Formula & Space group & System & Method & Remark & Top optical phonon [cm⁻¹] \\
\hline
ordered Mg$_{0.5}$Hg$_{0.5}$S & R-3m, #166 & under 2 GPa & DFT (r2SCAN) & without LO-TO splitting & 402 \\
AlMoPtW & F-43m, #216 & - & BEEF-vdW & without LO-TO splitting & 283 \\
cubic BaMoO$_3$ & - & - & HSE12s+SOC & without LO-TO splitting & 550 \\
CuIn$_3$Pd$_2$ & P4/mmm, #123 & - & DFT (PBEsol) & without LO-TO splitting & 162 \\
ordered Sn$_{0.5}$Si$_{0.5}$O$_2$ & P2/c, #13 & - & rigid-ion Morse (force field) & without LO-TO splitting & 910 \\
CaCrF$_6$In & P312, #149 & - & DFT (PBEsol) & without LO-TO splitting & 495 \\
La$_2$MgY & Fm-3m, #225 & - & optB88-vdW & without LO-TO splitting & 178 \\
N$_3$NbTa$_2$ & P6$_3$/mmc, #194 & - & DFT (PBEsol) & without LO-TO splitting & 563 \\
BGd$_2$ & R-3m, #166 & - & PET-OMat-S (machine-learned potential) & without LO-TO splitting & 382 \\
Pt$_3$Ti & I4/mmm, #139 & - & hybrid DFT (HSE06) & without LO-TO splitting & 182 \\
Heusler LiRh$_2$Si & - & - & hybrid DFT (HSE06) & without LO-TO splitting & 508 \\
AlIn3P2AsSb & P1 & +1% uniaxial strain along [010] & MACE-MPA-0+D3(BJ) (machine-learned potential) & without LO-TO splitting & 415 \\